Simulation summary

## AlGa3P2Sb2 (space group P3m1)
r2SCAN results
density: 4.603 g/cm3
average nearest-neighbor distance: 2.444 Å
unit-cell edge length a: 4.084 Å
c-axis lattice parameter: 13.53 Å
average distance from the Sb site to its 4 nearest neighbors: 2.595 Å

## AuGaSrZn (space group R3m)
PBEsol results
mean atomic volume: 23 Å³/atom

## Ni4SnSiO8 (space group F-43m), at 2 GPa
PBEsol+DMFT results
largest long-lived d-shell local moment in the paramagnetic state: 1.875 μ_B
largest instantaneous d-electron local moment: 1.908 μ_B

## Fe4Ga3 (space group I4/mmm)
PET-OMat-S (machine-learned potential) results
mean atomic volume: 13 Å³/atom

## GeO2SiSr6 (space group Imm2), P = 2 GPa
HSE06 results
mean atomic volume: 25 Å³/atom

## lanthanum oxybromide (space group P4/nmm)
r2SCAN results
remark: without LO-TO splitting
top zone-centre optical mode: 455 cm^-1

## CGe2 (space group I-4m2), at the lattice parameters of Si2C
SOGGA11 results
density of states within about 0.2 eV of the Fermi energy: 0.204 states/eV per atom

## Ca2Pd2Li (space group Immm)
PBEsol results
longitudinal wave speed c_L in a polycrystal: 4.284 km/s
S-wave velocity of the polycrystalline material: 2.271 km/s
θ_D^el: 274.6 K

## Cl8InK2Tl (space group I-4)
r2SCAN results
average electron effective mass: 1.13 m₀

## MgRuSc2 (space group P4/mmm), P = 1.5 GPa
HSE06 results
density of states within about 0.2 eV of the Fermi energy: 0.324 states/eV per atom
average electron speed at the Fermi level: 4.776 10⁵ m/s

## Mn4Rh4BiSb3 (space group P-43m)
WC results
density of states within about 0.4 eV of the Fermi energy: 0.647 states/eV per atom
spin polarization P close to the Fermi level: 16.30 %
largest atomic spin magnetic moment: 3.474 μ_B

## Ca3PbPd6Sn2 (space group C2/m)
HISS results
density of states within about 0.4 eV of the Fermi energy: 0.379 states/eV per atom
formation energy referenced to the R-3m phases of CaPd2Sn and CaPd2Pb: 2.135 meV/atom

## Mg2YSi2 (space group P4/mmm), +1.6% biaxial strain in the (001) plane
r2SCAN results
unit-cell edge length a: 4.239 Å
c-axis lattice parameter: 5.759 Å
density: 3.107 g/cm3
average nearest-neighbor distance: 2.651 Å
smallest first-neighbour distance of yttrium: 3.208 Å
maximum distance from Y to its first-shell neighbors: 3.208 Å

## Br2LiO4Sb3 (space group Amm2)
r²SCAN+D4 results
remark: doubtful: it includes the strain energy of another functional's geometry
enthalpy of formation: -1.5 eV/atom

## CrB-type yttrium monosilicide, +0.8% uniaxial strain parallel to [100]
r2SCAN results
mean atomic volume: 22 Å³/atom

## AuBiS2 (space group R-3m)
QSGW results
calculated band gap: 1.6 eV

## BaBiBrCd (space group R-3m)
PET-OMAD-S (machine-learned potential) results
remark: without LO-TO splitting
top zone-centre optical mode: 120 cm^-1

## Ca2MoO8Se (space group I-4)
LDA results
Hill-averaged shear modulus G_H: 45.84 GPa
modulus of elasticity (Hill average): 119.2 GPa
maximum zone-centre vibrational frequency of the computational cell: 881.8 cm^-1
formation energy referenced to the I41/a phases of CaMoO4 and CaSeO4: -4.434 meV/atom
Poisson's ratio (Voigt–Reuss–Hill average): 0.301
longitudinal wave speed c_L in a polycrystal: 6.024 km/s

## Ga3Hf2Ni (space group R-3m)
PBEsol results
incompressibility: 147 GPa

## BaLi4Sr (space group Immm)
r2SCAN results
enthalpy of formation: 0.0 eV/atom

## Mg3Se5TeZn3 (space group P3m1)
PBEsol results
wavenumber of the lowest-lying optical phonon at the Brillouin zone centre (negative if imaginary): 25.48 cm^-1

## Mg2S5Zn3 (space group R3m), sheared by +1.12% between the [1-100] and [11-20] axes
PBEsol+D3 results
calculated direct band gap: 2.537 eV

## AlB2GaSb4 (space group Amm2)
HSE06 results
mean atomic volume: 23 Å³/atom

## Al4Sb3As (space group R-3m)
r2SCAN results
unit-cell edge length a: 3.905 Å
c-axis lattice parameter: 40.20 Å
density: 5.144 g/cm3
average nearest-neighbor distance: 2.768 Å
smallest first-neighbour distance of aluminum: 2.671 Å
maximum distance from Al to its first-shell neighbors: 2.897 Å